First-principles data

MnNaFr₂O₄ (space group P2₁/m)
functional: r2SCAN+U
decomposition energy per O₂ released: 5.27 eV per molecule
mass loss as O₂ in the first decomposition step: 2.7 %